First-principles data

compound & space group & case & theory & remark & result \\
\hline
ScZr$_3$C$_3$ & C2/m, no. 12 & - & r2SCAN+rVV10 & - & net magnetization 0.0 Bohr magnetons per atom \\
Cr3RuO6 & C2 & (10-1) surface & r²SCAN & - & E$_{vac}$ − E$_{VBM}$ 4.8 eV \\
Sc$_3$TaC$_4$ & Pm$\bar{3}$m, no. 221 & - & r²SCAN & - & V/N 12 Å^3/atom \\
BaPdS2 & Cmcm & neutral S vacancy, S-rich & r²SCAN & - & ΔE$_f$ 2.1 eV \\
Rb$_{11}$Na$_6$MoBi$_5$Cl & P31m, no. 157 & - & r2SCAN+rVV10 & - & ΔH$_f$ -0.4 eV per atom \\
ZnV$_2$O$_6$ & C2/c, no. 15 & (110) facet & r2SCAN+U+rVV10 & - & E$_{vac}$ − E$_{VBM}$ 8.8 eV \\
Ir$_4$BeB$_2$P & I4/mcm, no. 140 & (112) facet & GGA-PBEsol & - & γ$_{surf}$ 1.2 J/m2 \\
K$_4$CaI$_6$ & R$\bar{3}$c, no. 167 & - & r2SCAN+rVV10 & - & shear modulus μ 7 GPa; E 19 GPa \\
Cd$_5$In$_2$Sn$_5$O$_{18}$ & P2$_1$/m, no. 11 & - & HSE & - & calculated electronic band gap 2.2 eV \\
NbRh4Te & I4/mmm & - & r²SCAN & - & shear modulus μ 46 GPa; E 111 GPa \\
KIr$_2$O$_4$ & Pmmn, no. 59 & - & r²SCAN & the magnetic order is undecided & largest site-resolved magnetic moment 0.25 μ_B; saturation magnetisation μ_0M_s 0.05 T; modulus of the electron spin polarization P(E$_F$) 35 %; energetic preference for ferromagnetism over the lowest-lying alternative ordering 0.0 meV per magnetic atom \\
OsBeSi & Fdd2, no. 43 & - & r²SCAN & - & ρ 11.10 g/cm3; energy above the lowest-energy combination of other phases -113 meV/atom; energy of cohesion 6.04 eV per atom \\
KGe3P3 & Pnma & - & r2SCAN+rVV10 & - & bulk modulus B$_0$ 21 GPa \\
ordered NiGa$_{0.5}$Al$_{0.5}$ & P4/mmm, no. 123 & slab: large & r²SCAN & - & meta-GGA (r2SCAN) adsorption energy for *H -0.43 eV; r2SCAN-calculated adsorption energy E$_{ads}$ for CH$_3$ 0.83 eV; r2SCAN adsorption energy of H relative to that of CH$_3$ -1.26 eV \\
KSrRh3PtBi4 & P-1 & - & r2SCAN+rVV10 & - & ρ 10.08 g/cm3; energy above the lowest-energy combination of other phases 82 meV/atom; energy of cohesion 4.02 eV per atom; Fermi-level density of states 0.52 per eV per atom \\
Mo$_3$Au$_2$Si$_6$ & Immm, no. 71 & - & r²SCAN & - & ρ 8.74 g/cm3; energy of cohesion 4.96 eV per atom; Fermi-level density of states 0.212 per eV per atom \\